Calculated properties

1. MgLaNi2P2(11-20) slab (P-3m1), d_slab = 7.9 Å: DFT-PBEsol computed VBM–CBM gap 0.0 eV